| formula | space group | method | average effective mass of holes with the HSE06 hybrid functional [mₑ] |
|---|---|---|---|
| BaPbS2 | P21/c | HSE06 with spin-orbit coupling where it matters, averaged at 300 K, over all directions | 0.53 |
| orthorhombic InMgPSe | No. 31 | HSE06 with spin-orbit coupling where it matters, averaged at 300 K, over all directions | 0.43 |